Computed values

Formula & Space group & Theory & net magnetization [Bohr magnetons per atom] \\
\hline
rhombohedral Sb₂Te₂S & R3̄m & r2SCAN+rVV10 & 0.0 \\